DFT results

Within r2SCAN, Cs2HAsO4·2H2O in P21/c is found to have a C46 of -2.0 GPa.

orthorhombic Y5As4Te in Immm was studied in r2SCAN+rVV10, where its small-sphere absorption in water over the 400–700 nm range equals 9.9 μm²/μm³ and its small-sphere absorption in water over the 700–1350 nm range equals 7.5 μm²/μm³.

Cu2MgAlTe4 in I-42m was studied in r2SCAN+rVV10, where its Fermi-level density of states g(E_F) in the presence of SOC equals 0.54 per eV per atom.

orthorhombic CaLaNiRh in Amm2 was studied in r2SCAN, where its cell volume per atom equals 22.7 Å³ per atom.

orthorhombic KCaAlTe3 in Cmcm was studied in r2SCAN+rVV10, where its energy separation ΔE to the next valence band equals 0.00 eV.

cubic RbLi4Zn3F12 in Im-3 was studied in r2SCAN, where its formation energy from the elements equals -2.69 eV atom⁻¹.

tetragonal Zn11In in I41/amd was studied in r2SCAN, where its mean Bader charge on zinc atoms equals -0.03 e and its mean Bader charge on indium atoms equals 0.35 e.

trigonal RbBiHgF6 in P312 was studied in r2SCAN, where its formation energy from the elements equals -2.31 eV atom⁻¹.

tetragonal LaPtPO in P4/nmm was studied in r2SCAN, where its cell volume per atom equals 18.1 Å³ per atom.

tetragonal Ba5SnGe2 in I4/mcm was studied in r2SCAN, where its barium 5d density of states at the Fermi energy per eV per barium atom equals 0.21, its tin 5s density of states at the Fermi energy per eV per tin atom equals 0.004, its tin 5p density of states at the Fermi energy per eV per tin atom equals 0.070, its germanium 4s density of states at the Fermi energy per eV per germanium atom equals 0.016 and its germanium 4p density of states at the Fermi energy per eV per germanium atom equals 0.18.

Zr2Ga2Al in C2/m was studied in r2SCAN, where its C46 equals -5.2 GPa.

Mg3ZnGa2 in Cmmm was studied in r2SCAN (remark: metallic, and in good metals electrons carry most of the heat), where its ratio of bulk to shear moduli (K/G) equals 2.03, its longitudinal sound velocity equals 4.67 km s⁻¹, its shear wave velocity equals 2.55 km s⁻¹, its average sound velocity equals 2.84 km s⁻¹, its Debye temperature equals 322 K and its minimal lattice thermal conductivity (k_min) equals 0.79 W/(m·K).

rhombohedral Hf3Co8Zn in R3m was studied in r2SCAN, where its bulk resistivity times mean free path along the axis where the product is largest equals 17.7 ×10⁻¹⁶ Ω m² and its current spin polarization equals 58 %.

Within r2SCAN, orthorhombic La2Pd3Cu in Pmm2 is found to have a lanthanum 5d density of states at the Fermi energy per eV per lanthanum atom of 0.56, a lanthanum 4f density of states at the Fermi energy per eV per lanthanum atom of 0.050, a palladium 4d density of states at the Fermi energy per eV per palladium atom of 0.17 and a copper 3d density of states at the Fermi energy per eV per copper atom of 0.11.

tetragonal Fr2MnF5 in P4/mmm was studied in HSE06, where its computed smallest direct gap equals 4.11 eV and its computed electronic band gap E_g with SOC included equals 4.11 eV.

Within r2SCAN, B2 FeCo in Pm-3m is found to have an interband ε_2 at 3 eV of 21 and an interband ε_2 at 5 eV of 4.5.

orthorhombic Ca5Sb2P in Pnma was studied in r2SCAN+rVV10, where its number of interstitial electrons per formula unit equals 0.32.

La2CuScS5 in Cmc21 was studied in r2SCAN, where its hydrostatic pressure coefficient of the energy gap equals -9.9 meV/GPa, its computed band-gap deformation potential dE_g/d ln V equals 0.81 eV, its computed direct-gap volume deformation potential a_V equals 0.97 eV and its bulk modulus B equals 81.7 GPa.

triclinic Cs2Fe2O(PO4)2 in P-1 was studied in r2SCAN+U, where its number of electrons in occupied 5p states per Cs atom equals 6.0, its mean energy of the filled cesium 5p states measured from the valence band edge equals -6.01 eV, its number of electrons in occupied 3d states per Fe atom equals 5.7, its mean energy of the filled iron 3d states measured from the valence band edge equals -5.02 eV, its number of electrons in occupied 3p states per P atom equals 1.1 and its mean energy of the filled phosphorus 3p states measured from the valence band edge equals -4.83 eV.

orthorhombic Y2InPb3 in Cmmm was studied in r2SCAN, where its number of electrons in occupied 6s states per Pb atom equals 1.6, its band center ε_6s − E_F of occupied Pb states equals -8.67 eV, its number of electrons in occupied 6p states per Pb atom equals 2.6 and its band center ε_6p − E_F of occupied Pb states equals -2.47 eV.

Within r2SCAN, monoclinic Y4Co4Ga in C2/m is found to have a C46 of -2.4 GPa.

HfTi2InN in P4/mmm was studied in r2SCAN, where its magnetic moment equals 0.00 μB/atom.

Cs2BaPa2O7 in I4/mmm was studied in r2SCAN, where its cell volume per atom equals 19.6 Å³ per atom.

Within r2SCAN+rVV10, monoclinic C6H8CdCl2N2 in P21/m is found to have a hydrostatic pressure coefficient of the energy gap of -5.6 meV/GPa, a computed band-gap deformation potential dE_g/d ln V of 0.09 eV, a computed direct-gap volume deformation potential a_V of -0.84 eV and a bulk modulus B of 15.7 GPa.

orthorhombic Ca2Ag in Pnma was studied in r2SCAN, where its electric field gradient (EFG) V_zz at silver nuclei equals 4.34 ×10²¹ V/m² and its η_Q(Ag) equals 0.15.

Within r2SCAN, CaMo6Se4S4 in P1 is found to have an electronic density of states at the Fermi level N(E_F) of 0.28 per eV per atom.

Within r2SCAN, tetragonal Co4Pt5 in I4/mmm is found to have a J_s of 0.90 T and a spin polarization at the Fermi level of -39 %.

monoclinic ScVO2(SeO3)2 in P21/c was studied in r2SCAN, where its electric field gradient (EFG) V_zz at scandium nuclei equals 3.01 ×10²¹ V/m², its η_Q(Sc) equals 0.31, its absolute value of eQV_zz/h at the scandium nucleus equals 16.0 MHz, its max. NQR freq. (Sc) equals 3.40 MHz, its electric field gradient (EFG) V_zz at vanadium nuclei equals -6.51 ×10²¹ V/m² and its η_Q(V) equals 0.76.

orthorhombic PbO in Pnma was studied in r2SCAN+rVV10, where its hole DOS effective mass equals 1.9 mₑ, its valence-band effective DOS at room temperature equals 6.4e+19 cm⁻³ and its energy separation ΔE to the next valence band equals 0.32 eV.

rhombohedral CsNa2LaCl6 in R3 was studied in HSE06, where its computed band gap equals 6.57 eV.

Na4BaBr6 in Cmcm was studied in r2SCAN+rVV10, where its mean Bader charge on sodium atoms equals 0.87 e, its mean Bader charge on barium atoms equals 1.56 e and its mean Bader charge on bromine atoms equals -0.84 e.

cubic Ti3Te in Pm-3m was studied in r2SCAN, where its interband ε_2 at 0.5 eV equals 67, its interband ε_2 at 0.75 eV equals 47, its interband ε_2 at 1 eV equals 33, its interband ε_2 at 1.25 eV equals 30, its interband ε_2 at 1.5 eV equals 28 and its interband ε_2 at 2 eV equals 22.